Computed values

Within r²SCAN, the (041) face of Pb₄NaCs₃ (space group Cmcm, #63) (remark: may be polar) is found to have a surface energy of 0.20 J/m². Within r²SCAN, the (011̄5) face of Nb₂TiC₂ (space group R3̄m, #166) is found to have a surface energy of 2.25 J/m². Within r²SCAN, the (011̄2) face of OsCa₃LiO₆ (space group R3̄c, #167) is found to have a surface energy of 1.18 J/m². The (111̄) face of SnZrO₄ (space group P2/c, #13) was studied in r²SCAN, where its surface energy equals 1.31 J/m².